Computed values

MgGaInO4 [R3m], Sn at the In position, 1 in 4 / DFT (r2SCAN) / cell length a 3.347 angstrom / unit-cell parameter c 25.38 angstrom / ⟨d⟩ from the doped site to its 6 NNs 2.133 angstrom / relative variation of the volume per atom 1.024 %
ordered Sc0.75Al0.25N [Pmmm], neutral vacant Al site, under +0.75% of biaxial strain in the (100) plane ({110} on the underlying cubic axes), 32-atom cell / hybrid DFT (HSE06) / calculated largest spacing between adjacent energy levels near the Fermi level 1.339 eV / calculated E_LUMO − E_HOMO 0.000 eV
ordered Sn0.5Ge0.5S(010) surface [Cm], 3.9 Å film / DFT-LDA / calculated direct band gap 1.420 eV
PtNiGeSi [Pmn21] / DFT (PBEsol) / cell length a 3.505 angstrom / b lattice parameter 5.504 angstrom / unit-cell parameter c 5.825 angstrom / volumetric mass density 10.48 g/cm3 / ⟨d_NN⟩ 2.396 angstrom / shortest interatomic distance 2.369 angstrom